Calculated properties

Task: estimate the PBEsol result for anti-CdI2-type Ta2C (ε_biaxial = -1.5%, strain plane (0001)).
Answer: lattice parameter a 3.051 Å and c-axis length 4.967 Å
As measured, unstrained Ta2C (hcp, P-3m1) has a = 3.105, c = 4.944 Å.

Task: estimate the PBEsol result for a thin (11-20)-oriented layer of HfSiC2 (with a thickness of about 10 Å, orientation given in the ordered crystal's own axes).
Answer: lattice parameter a 5.680 Å, unit-cell parameter b 5.876 Å, ⟨dNN⟩ 1.926 Å and distance between the outermost atomic planes 8.566 Å

Task: estimate the PBE result for the point defect Cu_{Ni} (site 1 of 2) in Ni3CoSi8 (space group P4/mmm) (on 1 of 12 sublattice sites).
Answer: lattice parameter a 3.837 Å, c-axis length 10.85 Å, average distance from the impurity site to the 8 nearest atoms 2.400 Å and atomic volume change ΔΩ/Ω0 0.832 %

Task: estimate the r2SCAN result for Ni2B (space group I4/mcm).
Answer: lattice parameter a 4.927 Å and c-axis length 4.216 Å
Experiment gives it a = 4.989, c = 4.246 Å (CuAl2 type, X-ray powder diffraction).

Task: estimate the PBEsol result for Al4AuCoMn2 (space group Pmmm).
Answer: lattice parameter a 2.863 Å, unit-cell parameter b 5.660 Å, c-axis length 6.460 Å, crystal density 7.514 g/cc, ⟨dNN⟩ 2.548 Å and mean nearest-neighbour (NN) distance of gold for a coordination number of 12 2.715 Å

Q: What does r2SCAN give for the point defect Cd_{In} in GaInTe2 (space group R-3m) (on 1 of 13 sublattice sites)?
A: The lattice parameter a is 4.291 Å, the c-axis length is 20.82 Å, the average distance from the impurity site to the 6 nearest atoms is 3.036 Å and the atomic volume change ΔΩ/Ω0 is -0.248 %.

Q: What does PBE+D3(BJ) give for Mo4SSe5Te2 (space group Pm)?
A: The lattice parameter a is 5.740 Å, the unit-cell parameter b is 3.315 Å and the c-axis length is 12.89 Å.

Q: What does PBE give for the point defect As_{S} in ZnS (space group Cmc21) (12.5% As doping, -1% biaxial strain in the (10-10) plane)?
A: The lattice parameter a is 3.808 Å, the unit-cell parameter b is 6.798 Å, the c-axis length is 6.244 Å, the average distance from the impurity site to the 4 nearest atoms is 2.407 Å and the atomic volume change ΔΩ/Ω0 is 1.219 %.

Task: estimate the PBEsol result for the point defect As_{Se} in Ge4SSeTe2 (space group Pm) (on 1 of 4 sublattice sites).
Answer: lattice parameter a 4.131 Å, unit-cell parameter b 3.992 Å, c-axis length 11.44 Å, average distance from the impurity site to the 6 nearest atoms 2.732 Å and atomic volume change ΔΩ/Ω0 -1.251 %

Task: estimate the r2SCAN result for the point defect Cd_{In} in rock-salt InP (space group Fm-3m) (on 1 of 16 sublattice sites).
Answer: lattice parameter a 5.493 Å, average distance from the impurity site to the 6 nearest atoms 2.783 Å and atomic volume change ΔΩ/Ω0 -0.055 %

Q: What does PBEsol give for NiCu (space group P-6m2)?
A: The lattice parameter a is 2.468 Å and the c-axis length is 4.096 Å.

Task: estimate the r2SCAN result for Lu2TaNbO8 (space group P2).
Answer: lattice parameter a 5.064 Å, unit-cell parameter b 5.388 Å and c-axis length 5.253 Å

Q: What does PBE give for a thin (111)-oriented layer of CoSi2 (thickness ≈ 12 Å)?
A: The lattice parameter a is 3.799 Å, the ⟨dNN⟩ is 2.307 Å and the distance between the outermost atomic planes is 10.58 Å.

Task: estimate the PBEsol result for Al2NP (space group R3m).
Answer: lattice parameter a 3.446 Å, c-axis length 17.44 Å, crystal density 2.749 g/cc, ⟨dNN⟩ 2.027 Å and minimum interatomic distance 1.901 Å

Q: What does PBE give for PbSiGe2 (space group P3m1)?
A: The lattice parameter a is 4.232 Å, the c-axis length is 14.07 Å, the crystal density is 5.790 g/cc, the ⟨dNN⟩ is 2.532 Å and the minimum interatomic distance is 2.409 Å.

Q: What does PBEsol give for ScAl3N4 (space group Cm)?
A: The lattice parameter a is 11.54 Å, the unit-cell parameter b is 3.209 Å, the c-axis length is 5.605 Å, the crystal density is 3.329 g/cc, the ⟨dNN⟩ is 1.912 Å and the lattice parameter β (conventional cell) is 119.0 degrees.

Q: What does PBEsol give for the point defect Ga_{Ge} in LiGeTaO5 (space group C2/c) (on 1 of 4 sublattice sites)?
A: The lattice parameter a is 7.644 Å, the unit-cell parameter b is 8.122 Å, the c-axis length is 7.564 Å, the average distance from the impurity site to the 4 nearest atoms is 1.832 Å and the atomic volume change ΔΩ/Ω0 is 0.835 %.

Task: estimate the PBEsol result for InBSb2 (space group P-4m2).
Answer: lattice parameter a 4.057 Å and c-axis length 6.173 Å

Q: What does LDA give for Ir2CoPdSi8 (space group Cmmm)?
A: The lattice parameter a is 7.925 Å, the unit-cell parameter b is 11.08 Å and the c-axis length is 3.930 Å.

Q: What does PBE give for Sn2S3Te (space group Ima2)?
A: The lattice parameter a is 7.911 Å, the unit-cell parameter b is 10.78 Å and the c-axis length is 7.562 Å.

Task: estimate the PBE result for the point defect I_{S} in LuRbOS (space group R3m) (on 1 of 7 sublattice sites).
Answer: lattice parameter a 3.705 Å and average distance from the impurity site to the 3 nearest atoms 3.046 Å

Task: estimate the PBE result for SnHfS4 (space group I-4).
Answer: lattice parameter a 6.063 Å and c-axis length 10.26 Å

Task: estimate the PBE result for Ti2HfN3 (space group P-3m1).
Answer: lattice parameter a 3.093 Å and c-axis length 7.490 Å

Q: What does r2SCAN give for In substituting for Mg (site 3 of 4) in Ca2Mg4AsBi3 (space group P3m1) (25% In)?
A: The lattice parameter a is 4.760 Å, the c-axis length is 14.89 Å, the average distance from the impurity site to the 10 nearest atoms is 3.255 Å and the atomic volume change ΔΩ/Ω0 is 3.228 %.